DD-RSH-CAM predicts that a F_i center in MgO (magnesium oxide) has a minimum F–Mg interatomic distance in charge state -1 of 1.87 Å.